| Compound | Space group | System | Method | Near-Fermi-level density of states (DOS, window half-width ≈ 0.4 eV) [states/eV per atom] |
|---|---|---|---|---|
| WTaS₃Te | P1 | neutral W on the Ta site (6-fold site), 24-atom supercell | LDA | 0.390 |